DFT-r2SCAN run on FeBiO4 (Cmmm) finished: atomic volume = 12.1 Å³/atom
DFT-HSE06 run on tetragonal LaCr2Si2C (P4/mmm), uniaxial strain ∥ [001]: +0.5% finished: density of states within about 0.2 eV of the Fermi energy = 0.299 states/eV per atom, energy difference ΔE with respect to the unstrained lattice = 0.310 meV per atom, longitudinal stress in uniaxial tension (+) or compression (−) = 1.455 GPa
HSE06+D3(BJ) run on monoclinic Hf2H4Se3S (Cm) finished: atomic volume = 19.4 Å³/atom
DFT-r2SCAN run on tetragonal Ag4RhCu (I422), cell parameters taken from Mg4RhCu finished: density of states within about 0.2 eV of the Fermi energy = 0.392 states/eV per atom
DFT-PBEsol run on tetragonal Sr10MgCd (I4/mmm) finished: density of states within about 0.4 eV of the Fermi energy = 1.232 states/eV per atom, Hill-averaged shear modulus G_H = 8.38 GPa, Hill Young's modulus E_H = 21.13 GPa, single-crystal elastic constant C11 = 24.63 GPa, single-crystal elastic constant C12 = 8.54 GPa, single-crystal elastic constant C13 = 12.17 GPa
AFQMC run on hexagonal KO (P-6m2) finished: cohesive energy (E_coh) = 2.905 eV per atom
DFT (LDA) run on KCl finished: electron effective mass = 0.41 m_e [expt.: electron mass = 0.922 m_e (polaron mass, low temperature, cyclotron resonance)]
DFT-PBEsol run on MnMo2Al3 (Cmmm) (remark: not the ground state) finished: bulk modulus B = 166 GPa
DFT-HSE06 run on YMn2Ge2 (I4/mmm) finished: magnetization M = 1.59 μB per atom
DFT-r2SCAN run on monoclinic LaGa2AlSb4 (C2/m) finished: density of states within about 0.2 eV of the Fermi energy = 0.407 states/eV per atom
PET-OMAD-S (machine-learned potential) run on monoclinic In3SeS (P2/m) finished: isotropic aggregate V_S = 1.616 km/s, Debye characteristic temperature from elastic data = 185.4 K
vdW-DF3-opt2 run on ε-InSe, uniaxial strain ∥ [11-20]: +1.5% finished: atomic volume = 29.8 Å³/atom